PBE run on 1T-ZrTe2 [P-3m1] finished: atomic volume = 32 Å^3/atom
PBEsol run on tetragonal ThInPo [I4/mmm] finished: ρ_calc = 10.31 g/cm^3, D(E_F) = 0.60 per eV per atom
RPBE run on EuRh6Sb4 [P-6m2], (0001) surface finished: RPBE-calculated nitrogen adsorption energy ΔE_N* = -0.37 eV, RPBE-calculated oxygen adsorption energy ΔE_O* = -0.04 eV, difference in energy of adsorption (N minus O) at the GGA-RPBE level = -0.33 eV
Quantum ESPRESSO (PBE, charged gate) run on H|Si2|F with 10×10¹² electrons per cm² finished: gate bias = 1.86 V, capacitance-equivalent oxide thickness = 1.68 nm
r2SCAN run on AcAlO3 [Pm-3m] finished: ρ_calc = 8.71 g/cm^3, E_hull (compound itself excluded from the hull) = -111 meV per atom, energy of cohesion = 6.72 eV per atom
r2SCAN run on half-Heusler YNiBi finished: E_f = -0.8 eV per atom
r2SCAN+rVV10 run on cubic sodium palladium hydride NaPd₃H [Pm3̄m] finished: E_f = -0.1 eV per atom
r2SCAN+rVV10 run on cubic vanadium phosphide(210) [Fm3̄m] (remark: perhaps lowered by a distortion) finished: surface formation energy = 1.2 J/m^2
PBE run on CsRh2P2 [I4/mmm] finished: ρ_calc = 5.86 g/cm^3, energy of cohesion = 4.59 eV per atom, D(E_F) = 0.30 per eV per atom
r2SCAN+rVV10 run on cubic lanthanum rhodium silicide LaRhSi(210) [P2₁3] finished: vacuum work function = 3.6 eV
HSE06 run on rhombohedral sodium yttrium telluride NaYTe₂ [R3̄m] finished: computed band-gap energy = 1.9 eV
VASP (PBEsol with hybrid band edges) run on Ge with 15% Si, doped with 10^20.28 cm⁻³ Ga, grown at 870 °C finished: log₁₀ of the valence-band hole concentration in cm⁻³ = 20.28, acceptor ionization energy E_A = 0.0134 eV, base-10 logarithm of the compensating charge per cubic centimeter = 15.16, base-10 logarithm of the equilibrium solubility in cm⁻³ = 20.55, dopant supersaturation = -0.183 eV
r2SCAN run on LiAlF4 [P21/c] finished: magnetic moment per atom = 0.0 μ_B/atom
r2SCAN run on orthorhombic molybdenum technetium phosphide Mo₄TcP₅ [Amm2] finished: ρ_calc = 7.39 g/cm^3, E_hull (compound itself excluded from the hull) = 21 meV per atom, energy of cohesion = 5.24 eV per atom, D(E_F) = 0.36 per eV per atom
VASP (PBEsol with hybrid band edges) run on GaP, doped with 10^17.24 cm⁻³ Zn, grown at 650 °C with anion share 0.5 finished: log₁₀ of the valence-band hole concentration in cm⁻³ = 17.20, base-10 logarithm of the compensating charge per cubic centimeter = 13.5, dopant supersaturation = -0.537 eV
r2SCAN run on ScRhGe [Pnma], (101) surface finished: vacuum work function = 3.5 eV
r2SCAN run on rhombohedral lead bismuth telluride Pb₂BiTe₄(0001) [R3̄m] finished: surface formation energy = 0.1 J/m^2
PET-MAD, by classical dynamics run on rhombohedral barium lanthanum oxide Ba₃La₄O₉ [R3], element: O, temperature: 1200, vacancies: 2 finished: activation energy of oxygen self-diffusion with 2% vacancies on the oxygen sublattice from molecular dynamics with a universal machine-learning interatomic potential = 1.29 eV
a hydrogen-like model (on r2SCAN's band mass) run on RhTaO4 [I41md], Zr on Ta's site (remark: a hydrogen-like estimate) finished: E_A − E_V = 0.03 eV, ionization energy of the deepest defect level, measured from the nearer band edge = 0.03 eV
r2SCAN run on cubic cesium rubidium yttrium fluoride Cs₂RbYF₆ [Fm3̄m] finished: magnetic moment per atom = 0.0 μ_B/atom
r2SCAN run on Pt2AuGa [P2/m] finished: magnetic moment per atom = 0.0 μ_B/atom
r2SCAN run on triclinic KBaScGe₂O₇ [P1̄] finished: atomic volume = 14 Å^3/atom
Our DFT code (PBE-D4) run on ZIF (M = Zn, 2-position = Cl, 4,5-positions = H) finished: bulk modulus B = 8.35 GPa, refractive index = 1.354, low-frequency dielectric constant = 2.08
Our DFT code (PBEsol) run on SiC: 4H-SiC with 2 Al and 3 C added, and 2 Si removed, in charge state −1, structure fc2be6 finished: energy relative to the starting structure = 0.65 eV